Formula	Space group	Method	Result
Sr6Au5Sn	Immm	r2SCAN	density of states at the Fermi level 0.57 per eV per atom
BaRhBN	P4/nmm	r2SCAN	CIE L* 66; colour parameter a* 0.00; CIELAB b* 5; C* (CIELAB color) 5
Ti2ZnGa	P4/mmm	r2SCAN	E_f -0.42 eV atom⁻¹
LaTa2Ni9	R-3m, #166	r2SCAN	optical absorption per unit volume of a small spherical particle in water between 400 and 700 nm 14 μm²/μm³; optical absorption per unit volume of a small spherical particle in water between 700 and 1350 nm 2.9 μm²/μm³
MnPtAuZn	P4mm, #99	r2SCAN	per-atom electron population of the occupied Zn(3d) states 10; occupied Zn 3d band centre relative to EF -7.79 eV
CaRhSn3	I4mm	r2SCAN	intraband plasma frequency 3.98 eV; Fermi-surface rms average of vF 6.48 ×10⁵ m/s; electrical resistivity times electron MFP 20.9 ×10⁻¹⁶ Ω m²; lowest plasma frequency ωp 3.64 eV; maximum plasma energy ħω_p 4.58 eV; ρλ product along the best axis 16.0 ×10⁻¹⁶ Ω m²
La2MnPt4Ga3	P-4m2, #115	r2SCAN	worst-axis resistivity scaling figure of merit ρ0 × λ 28.8 ×10⁻¹⁶ Ω m²
Ag2AuF3	C2/m, #12	r2SCAN	density of states at the Fermi level 0.23 per eV per atom
BaPd5Si2	Immm, #71	r2SCAN	E_f -0.70 eV atom⁻¹
Rb3MoN3	Cmcm, #63	r2SCAN	atomic volume 21.8 Å3/atom
KNa2NpCl6	R3, #146	r2SCAN+rVV10	magnitude of the Np spin magnetic moment with spin-orbit coupling 3.56 Bohr magnetons; net spin moment μS from a spin-orbit calculation 3.88 μB per formula unit
YSc2Pd4In	R-3m, #166	r2SCAN	real dielectric function ε1(633 nm) -3.8; imaginary part of the dielectric function at 633 nm 7.9